First-principles data

ZnIn2VO6 in P1; r2SCAN+D3(BJ)-ATM; largest spin moment on one atom 0.817 μB
LaRh<sub>2</sub>Zn<sub>5</sub> in Immm, (010) facet, 3.7 Å film; DFT-PBEsol (remark: doubtful); density of states within about 0.2 eV of the Fermi level 0.370 states/eV per atom